Computed values

| Compound | Symmetry | Theory | Net magnetic moment [μB/atom] |
|---|---|---|---|
| Pb$_3$SnSe$_3$I$_2$ | R3m | r2SCAN+rVV10 | 0.00 |
| Se5S | P2/c | rev-vdW-DF2 | 0.00 |